DFT results

We ran HSE06 on an O vacancy with added N near the interface of amorphous Al2O3 on amorphous InGa3Zn2O8 (0.7 Å into the amorphous Al2O3 from interface 1) (remark: one site in one model; the passivant doesn't stay bonded at the defect; includes a wider rearrangement of the stack; an unsure charge correction; this method missed its lab check) and found that its thermodynamic transition level ε(+5/+4) relative to the valence band maximum of amorphous InGa₃Zn₂O₈ is 1.43 eV.

We ran HSE06 on interstitial O atom in the vicinity of the a-HfO₂/a-InGa₃Zn₂O₈ interface (depth of 0.7 Å in amorphous HfO₂ from interface 1, 2 O neighbor(s) in charge state +2, 2 Hf and 2 Zn neighbor(s) in charge state -2) (remark: one site in one model; not converged with the cell's size; this method missed its lab check) and found that its thermodynamic transition level ε(+2/+1) relative to the valence band maximum of amorphous InGa₃Zn₂O₈ is 1.24 eV, its energy from the +2/+1 transition level up to the amorphous InGa₃Zn₂O₈ CBM is 1.62 eV, its thermodynamic transition level ε(+2/+1) relative to the valence band maximum of amorphous HfO₂ is 0.69 eV and its energy from the +2/+1 transition level up to the amorphous HfO₂ CBM is 4.87 eV.